Computed values

Within r2SCAN, Cu at the Σ = 5 (310)[001] symmetric tilt grain boundary in bcc Mo (on Mo sites, solute coverage 1.27 atoms/nm²) is found to have a min. Cu-Mo interatomic distance, d_min of 2.54 angstrom, a copper solute charge by Bader partitioning of -0.47 e and a GB expansion along the plane normal, referenced to the clean GB of -0.04 angstrom.